r²SCAN run on M-type lutetium tantalate finished: unsigned quadrupole coupling constant (QCC) of Ta = 2049 MHz, Ta NQR frequency ν_NQR (highest line) = 436 MHz
r2SCAN+rVV10 run on RbCu2Br2Cl (space group Cmcm, no. 63) finished: unsigned quadrupole coupling constant (QCC) of Cu = 15.3 MHz, Cu NQR frequency ν_NQR (highest line) = 8.40 MHz, bromine electric field gradient (Vzz) = 19.7 ×10²¹ V/m², ηQ(Br) = 0.74, unsigned quadrupole coupling constant (QCC) of Br = 147 MHz, Br NQR frequency ν_NQR (highest line) = 79.8 MHz
r2SCAN+U+rVV10 run on copper germanate (space group C2/m, no. 12) finished: unsigned quadrupole coupling constant (QCC) of Ge = 15.6 MHz, Ge NQR frequency ν_NQR (highest line) = 2.54 MHz
r²SCAN run on KIn(BF4)2 (space group P-3) finished: unsigned quadrupole coupling constant (QCC) of In = 4.03 MHz, In NQR frequency ν_NQR (highest line) = 0.671 MHz, boron electric field gradient (Vzz) = -0.052 ×10²¹ V/m², ηQ(B) = 0.00, unsigned quadrupole coupling constant (QCC) of B = 0.051 MHz, B NQR frequency ν_NQR (highest line) = 0.025 MHz